Within r²SCAN, an O atom (bonded to 1 In, 1 Ga and 1 Zn; 4.00 Å from the defect) at an O vacancy (charge +2; the missing O was bonded to 1 In and 2 Zn; nearest metals Zn at 1.9 Å, Zn at 2.3 Å, In at 2.4 Å, Zn at 3.3 Å and In at 3.3 Å) in amorphous phase of InGaZnO$_{4}$ (270 K/ps quench) (remark: not checked against measurements; a learned potential made the glass; without the cell's charged background, about 0.2 eV higher per unit of positive charge; with the core hole its sign may differ) is found to have an O 1s binding energy shift without final-state effects, relative to the O average in the defect-free film of -0.09 eV and an initial-state O 1s core-level shift (CLS) from the same atom's binding energy in the pristine structure of -0.10 eV.
An ordered monolayer of the carboxylic acid C12H24O2 (R-COOH → RCOO* + H*, R = undecyl, H* on a surface anion) on pristine anatase TiO$_{2}$(101) was studied in r2SCAN+rVV10 on rev-vdW-DF2 geometries (remark: this kind of calculation missed its lab check), where its surface density that minimises the energy per adsorbed molecule (2.58, 3.45 and 5.17 compared) equals 2.58 molecules/nm².
the gas-phase oxidative addition of H$_{2}$O to Rh(Me-amd)(CO) to give RhH(Me-amd)(OH)(CO) (Me-amd: N,N'-dimethylacetamidinate) was studied in PW6B95-D3(BJ)//ωB97X-D3(BJ) (remark: the same calculation in ωB97M-V missed its lab check on transition metals' reaction enthalpies), where its ΔH$_{r}$(T = 298 K) equals -23.6 kJ/mol.
Within r2SCAN + a Boltzmann size-effect model, B2 NiAl (space group Pm-3m) (monocrystalline with (111) top facet, current flow in the plane of that facet and normal to [10-1], zero surface specularity) (remark: not checked against measurements; its bulk resistivity comes from a calculation that missed its lab check) is found to have an electrical resistivity as a 5 nm thin film at 295 K of 13.8 μΩ cm, an electrical resistivity as a 10 nm thin film at 295 K of 9.67 μΩ cm and an electrical resistivity as a 20 nm thin film at 295 K of 7.50 μΩ cm.
Within PBEsol ΔSCF on r2SCAN+rVV10 geometries, an O atom (in HO2; bonded to O, and to 2 Ru of the surface) of reacted O2 (turned into HO2 (with H from the slab, on Ru)) on Ru(0001) with 1 ML of H in fcc sites (surface coverage 0.99 nm⁻²) (remark: not checked against measurements; other products may be lower) is found to have an O 1s BE shift from O with 2 bonded H neighbors in H$_{2}$O vapor (WF of the adsorbate-free surface added) of -3.35 eV.
Within r2SCAN+rVV10, layer-ordered aluminum-substituted HfO$_{2}$ in the polar oIII phase (Pca2_1, 12.5 cat.% dopant filling consecutive cation planes in turn normal to a, compensated by V_O on 3.12% of the O sublattice) (stress-free Hf$_{28}$Al$_{4}$O$_{62}$ supercell, uniform polarization switching through the Pbcm phase, oxygen passing through the cation planes) is found to have a volume per cation at the transition state of 31.83 Å^3 and a theoretical band-gap energy (at the transition state) of 3.84 eV.
Within HSE06 on r2SCAN geometries, a Ga atom (neighbours O at 1.81, 1.83, 1.83 and 1.89 Å; nearest metal Zn at 2.81 Å; 6.13 Å from the defect) at an O vacancy holding one H (charge 0; as H on metal; the missing O was bonded to 1 Ga and 2 Zn; nearest metals Zn at 1.5 Å, Zn at 2.1 Å, Ga at 2.7 Å, Ga at 3.0 Å and Ga at 3.4 Å) in amorphous gallium-zinc oxide (1:1 Ga:Zn) (remark: not checked against measurements; a learned potential made the glass; this method's Ga and In couplings were 30 to 70% too small in two measured radicals; the isotropic part lacks core polarization; this form is never the stable one in HSE06) is found to have a Fermi contact term of the ⁶⁹Ga nucleus of 66.5 MHz, a gallium-69 principal hyperfine value of least magnitude of 63.1 MHz, a ⁶⁹Ga hyperfine coupling A$_{yy}$ (intermediate-magnitude principal value) of 63.8 MHz and a principal ⁶⁹Ga HFCC (largest in magnitude) of 72.6 MHz.
Within r2SCAN+rVV10, the reaction Al* + 3 F* + CH4(g) → Al vacancy + AlF2(CH3)(g) + HF(g) at a top Al atom (originally bonded to 5 F) on α-AlF3(11-20) (1.39 nm² cell) (remark: this method missed its lab check on which materials etch) is found to have a total reaction energy per atom removed of 6.05 eV.
An O atom (bonded to 3 In and 1 Ga; 2.84 Å from the defect) at interstitial H (charge -1; as a hydroxyl; nearest metals Zn at 2.3 Å, Zn at 2.5 Å, In at 2.5 Å, In at 2.8 Å and Ga at 3.0 Å) in amorphous InGaZnO_x (In/Ga/Zn molar ratio 3/1/1) was studied in HSE06 on r2SCAN geometries (remark: such values missed their lab check; a learned potential made the glass; metals trap two of the electrons, and in HSE06 such forms are almost never as stable as charge +1; includes a lasting rearrangement of the glass), where its ¹⁷O quadrupole coupling C_Q (eQV_zz/h) equals -2.52 MHz.
Within r2SCAN+rVV10//rev-vdW-DF2, Ti(C$_{2}$H$_{4}$)Br$_{3}$ dissociation into TiBr$_{3}$ and C$_{2}$H$_{4}$ on the Al-terminated (110) surface of γ-TiAl (remark: the same calculation in rev-vdW-DF2 missed its lab check; the slab's lower magnetic state isn't used) is found to have an activation barrier relative to the adsorbed reactant of 0.64 eV.
Within LAK ΔSCF on r2SCAN geometries, an N atom (bonded to 6 Ta at 2.12 to 2.40 Å; 2.2 Å into the electrode from the electrode's outer plane) in a stack of TaN(001)/m-HfO$_{2}$(001)/TaN(001) stack (remark: atoms' shifts narrowly missed their lab check; one small model of the interface; the stack has a lower, rebuilt form) is found to have a N 1s CEBE (zero at E$_{F}$, scale calibrated to one measured line) of 398.00 eV and a ΔBE (N 1s, vs. electrode-interior mean) of 0.36 eV.
Within RPBE//rev-vdW-DF2, AlH$_{3}$Br_ads + MoO$_{2}$Br_ads → MoHO$_{2}$Br_ads + AlH$_{2}$Br_ads over Mo(110) (remark: this method puts whole depositions too far uphill; a bond is so stretched that an adsorbate may be little more than its pieces) is found to have a Δ$_{r}$E for separately adsorbed species of -0.21 eV.
the gas-phase reaction Rh(iPr-amd)(C2H4)2 + H2 → RhH(C2H4)2 + HiPr-amd (iPr-amd: N,N'-diisopropylacetamidinato) was studied in transition-state theory on ωB97M-V//PBE0-D3(BJ) (remark: not checked against measurements; the saddle lies below the separated products; oxidative addition wasn't searched), where its log10 of the rate per molecule in s⁻¹ at a co-reactant partial pressure of 100 Pa and 200 °C equals -4.7, its log10 of the rate per molecule in s⁻¹ at a co-reactant partial pressure of 100 Pa and 300 °C equals -3.3 and its log10 of the rate per molecule in s⁻¹ at a co-reactant partial pressure of 100 Pa and 400 °C equals -2.3.
loss of one O atom from adsorbed MoO$_{2}$Cl$_{2}$ to the surface, forming MoOCl$_{2}$* and O*, on Si-terminated MoSi$_{2}$(112) in the tetragonal phase was studied in r2SCAN+rVV10//rev-vdW-DF2 (remark: this method puts whole depositions too far uphill), where its Δ$_{r}$E for separately adsorbed species equals -0.68 eV.
ZrO$_{2}$ (polar orthorhombic, Pca2_1) co-doped with Al on 6.25% and Ge on 3.12% of cation sites, with charge-compensating vacancies on 1.56% of the O sublattice (zero stress, single Zr$_{29}$Al$_{2}$GeO$_{63}$ SQS, lowest-energy unconstrained switching path found, 32 f.u. reversed) was studied in HSE06 on r2SCAN+rVV10 geometries (remark: the polar phase is strongly distorted), where its theoretical band-gap energy (at the transition state) equals 4.78 eV.
Within ωB97M-V//ωB97X-D3(BJ), the gas-phase dissociative ionization e⁻ + SiH(NHtBu) → Si(NHtBu) + H⁺ + 2 e⁻ (remark: not checked against measurements) is found to have a thermochemical threshold at 0 K of 16.72 eV.
Within r2SCAN with half a core hole, an O atom (neighbours Zn at 1.90 Å (which has 4 O), In at 2.10 Å (6 O), In at 2.21 Å (6 O)) in amorphous InGaZnO_x (In/Ga/Zn molar ratio 1/1/2) (quenched structure 1, no defects, broadening of 1 eV, energy axis shifted so the ZnO peak matches experiment) (remark: not checked against measurements; a learned potential made the glass) is found to have an absolute height of the 1st of 3 peaks in the oxygen K-edge absorption spectrum of 0.99 Mb, an oxygen K-edge photoabsorption cross section at peak 2 of 3 of 0.92 Mb and an oxygen K-edge X-ray absorption cross section at peak 3 of 3 of 0.41 Mb.
the gas-phase dissociation MoCp2Br⁻ → MoCp2⁻ + Br was studied in ωB97M-V//ωB97X-D3(BJ) (remark: not checked against measurements), where its dissociation energy D_0 equals 3.54 eV.
Within scalar-relativistic LDA, an isolated Zn⁰–Hg⁰ atom pair (lowest potential curve found, separated-atom asymptote set to zero) (remark: not checked against measurements) is found to have an interatomic potential at 1.4 Å of 33.29 eV, an interatomic potential at 1.5 Å of 21.42 eV, an interatomic potential at 1.6 Å of 13.75 eV, an interatomic potential at 1.8 Å of 5.535 eV, an interatomic potential at 2 Å of 2.068 eV and an interatomic potential at 2.2 Å of 0.622 eV.
A Si dangling bond (backed by three Si, a centre of the Pb family) near the interface of SiO2 on Si(001) under 1.5% biaxial tension (0.9 Å deep in Si, measured from interface 1) was studied in HISS (remark: one site in one model; one charge is only metastable; the same calculation in HSE06 failed its lab check), where its E(+1/0) − E$_{V}$, with E$_{V}$ of Si equals -0.02 eV.
Within ωB97M-V/SMD//B3LYP-D4, the formation of SiF(OH)(GeH$_{3}$)$_{2}$ and GeH$_{4}$ from SiF(GeH$_{3}$)$_{3}$ and H$_{2}$O in aqueous solution (solutes in molecular (undissociated) form, 1 M in pure water, implicit solvation only) (remark: checked against only a few measurements) is found to have a Δ$_{r}$G(25 °C) of -88.3 kJ/mol and a ΔE$_{elec}$ of reaction of -70.6 kJ/mol.
Within RPBE, interstitial O at the coincidence interface of Al-terminated θ-CuAl2(001) with Ti(0001) (1 solute per 1.08 nm², 3:15 surface unit cell match, twist angle 15°, Ti strain 0.1% and -3.6%) (remark: the same calculation in r2SCAN missed its lab check; an idealized interface, with no sites tried inside the Ti; the partner has distorted; the interface was relaxed in a higher electronic state; the fracture surfaces are metastable; the conductor would break within itself first) is found to have a Rice-Wang strengthening energy per solute atom (positive = strengthening, negative = embrittling), solute remaining on the CuAl$_{2}$ surface of 0.28 eV.
the gas-phase dissociative electron attachment e⁻ + Mo(OMe)4 → Mo(OMe)3⁻ + OCH3 was studied in PBE0-D3(BJ)//ωB97X-D3(BJ) (remark: not checked against measurements; a ground state's spin is unsure), where its thermochemical threshold at 0 K equals 2.64 eV.
Within r2SCAN+rVV10, O on S's site beside O on S's site in the same plane in free-standing monolayer 2H-MoS2 (remark: a lower bound, as the guest's own compounds aren't counted; not checked against measurements) is found to have an E^f(q = 0) at the Mo-rich limit, O chemical potential set by gaseous O$_{2}$ of -5.43 eV and an E^f(q = 0) at the S-rich limit, O chemical potential set by gaseous O$_{2}$ of -2.66 eV.